DFT results

| Compound | Space group | Functional | Remark | Energy of formation [eV per atom] |
|---|---|---|---|---|
| tetragonal KAu₂SbSe₄ | I-42m | r2SCAN | doubtful: it relaxed to a cell whose proportions differ from the given one's by over 8% | -0.30 |
| tetragonal Ru₂NiGa | P4/mmm | PBEsol | - | -0.05 |